According to DFT (r2SCAN), Ga2AlAs3 (P3m1) has a computed direct band gap of 1.024 eV. At the HSEsol level, KYOS (#25) shows a computed direct band gap of 2.550 eV. According to r²SCAN+rVV10, Al3InP4 (Amm2) has a computed direct band gap of 1.776 eV. At the HSE06@PBE level, KLaSiS4 (P21/m) (-1% uniaxial strain along [100]) shows a computed direct band gap of 3.875 eV.